O$_{7}$Ta$_{2}$Th (space group C2/m) by DD-r2SCANH with spin-orbit coupling -> calculated band-gap energy 4.91 eV
AgGaHg$_{2}$S$_{4}$ (space group Pmn2$_{1}$) by HSE06 hybrid DFT -> calculated band-gap energy 1.28 eV
As$_{4}$Ba$_{3}$Ge$_{2}$ (space group P2$_{1}$/c) by r2SCAN+rVV10 -> calculated band-gap energy 0.99 eV
walstromite (BaCa$_{2}$O$_{9}$Si$_{3}$) by HSE06 hybrid DFT -> calculated band-gap energy 6.58 eV